DFT results

Formula, Space group, System, Method, Remark, Result
BiTeCl, P63mc, "sheet, 1 layer", PBE+D3(BJ), -, mean nearest-neighbor separation 2.968 angstrom; z_max − z_min of the atomic positions 3.425 angstrom; a 4.229 angstrom
trigonal O2 Sn1(0001) slab, P3₁21, 8.3 Å thin film, PBE+D3(BJ), doubtful: it includes the strain energy of another functional's geometry, γ_surf 0.77 J/m^2
trigonal Cd2 Mn1 S3, P3m1, "Cl(S) (next to 3 Cd and 1 Mn), 1 out of 12", r2SCANh, "not the ground state; doubtful: the moment doesn't fit the electron count, so bands are partly filled on this k-mesh", theoretical largest spacing between adjacent energy levels near the Fermi level 1.212 eV; theoretical electronic gap between occupied and empty levels 0.000 eV; total spin magnetic moment of the cell 19.5 μB; maximum local spin moment 4.482 μB
trigonal La1 O3 Y1(11-20) slab, P3m1, 3.8 Å thin film, DFT (LDA), -, theoretical minimum direct band gap 3.111 eV
tetragonal Ag1 Al3, P4/mmm, "Cᵢ⁰, 32-atom supercell at -1% (001) epitaxial strain", DFT-PBE, -, DOS within ~0.4 eV of EF 0.307 states/eV per atom
orthorhombic Co3 Ge2 Mn3, Amm2, "Zn(Ge) (site 2 of 2), doped with 25% zinc", DFT-PBEsol, -, DOS within ~0.4 eV of EF 1.188 states/eV per atom; degree of spin polarisation around EF -16.56 %; total spin magnetic moment of the cell 18.51 μB; maximum local spin moment 1.987 μB
monoclinic Ba3 Cl3 Mg2 P3 Sr1, Cm, -, DFT-PBEsol, -, "D_calc 3.388 g cm⁻³; mean nearest-neighbor separation 2.733 angstrom; a 18.46 angstrom; cell parameter along the b axis 4.345 angstrom; c-axis length 9.405 angstrom; ∠(a, c) of the conventional cell 103.7 degrees"
rhombohedral Al1 As1 B1 Sb1(11-20) slab, R3m, 3.8 Å thin film, DFT-r2SCAN, -, conduction band minimum below the vacuum level 3.97 eV
rhombohedral Mo1 N3 Ta1 W1, R3, "Bi(W), 1-in-4 doping, with +0.75% equibiaxial strain parallel to (0001)", DFT-PBEsol, doubtful: it includes the strain energy of another functional's geometry, substitution energy 4.26 eV
Cd2ZnTe3, P3m1, "(11-20) surface, 9.2 Å film", PW91, -, IP 5.36 eV
monoclinic Rh4 Ru3, C2/m, -, PET-OMAD-S (machine-learned potential), -, G_Hill 192.4 GPa; VRH Young's modulus 474.2 GPa
monoclinic Bi1 Sb3 Se3 Te3, Cm, "P(Te) (site 3 of 3), 1 out of 9", PBE+D3(BJ), -, substitution energy 1.05 eV
orthorhombic Ge1 Si3 Sn2(0 1 0) slab, Imm2, H-capped slab of thickness 8.3 Å, HSE06@PBE, -, theoretical minimum direct band gap 1.317 eV
S2 V1, -, nanosheet, DFT-PBEsol, -, total magnetic moment per atom 0.24 μB/atom
cubic Al3 Ge1 Ru4, Im-3m, -, DFT-PBE, -, D_calc 8.545 g cm⁻³; mean nearest-neighbor separation 2.601 angstrom; a 6.007 angstrom; mean interatomic distance between germanium and its 8 nearest neighbouring atoms 2.601 angstrom; mean interatomic distance between aluminum and its 8 nearest neighbouring atoms 2.601 angstrom
MgCoGeO4, Imma, "neutral Mg-on-Co antisite, 28-atom cell", DFT-PBEsol, -, theoretical largest spacing between adjacent energy levels near the Fermi level 0.681 eV; theoretical electronic gap between occupied and empty levels 0.548 eV